DFT results

compound	symmetry	case	theory	remark	surface formation energy [J/m2]
Pt3GaB(0001) surface	R32, no. 155	-	r2SCAN	-	1.1
orthorhombic SrZrO3(010) surface	Pnma, no. 62	-	r2SCAN	-	1.2
Hf6N5(131) surface	C2/m, no. 12	-	PBEsol	-	1.7
Sr3NiIrO6(11-20) surface	R-3c, no. 167	-	r2SCAN	-	1.0
Y5SbSe4(010) surface	Immm, no. 71	-	r2SCAN	-	0.5
AlTi2O5(011) surface	Cmcm, no. 63	-	r2SCAN	-	1.0
In2Se2S(211) surface	I41md, no. 109	-	r²SCAN+rVV10	-	0.5
Ca2HfO4(010) surface	Pbca, no. 61	-	r2SCAN	-	1.2
chalcopyrite MgSnAs2(211) surface	-	-	r²SCAN+rVV10	-	0.8
Li2Ti4O9(10-12) surface	P-3c1, no. 165	-	r2SCAN	-	1.2
TiVW2(101) surface	Immm, no. 71	-	r2SCAN	-	3.1
Zintl phase NaTl(111) surface	-	-	r2SCAN	-	0.3
Bi3VO7	P-1	(101) surface	r²SCAN+rVV10	perhaps lowered by a distortion	0.6
Sc4Zn(110) surface	C2/m, no. 12	-	PBEsol	-	1.4
Ba5SiI4(110) surface	I4/m, no. 87	-	r2SCAN	-	0.2
Cu2BeSiTe4	I-4	(102) surface	r2SCAN	may be polar	0.5